{"formula": "Co1 Ge2 La1 Mn1 (101) surface", "sg": "#119", "case": "Ge-terminated, with Mn beneath", "xc": "r²SCAN", "WF [eV]": 4.61}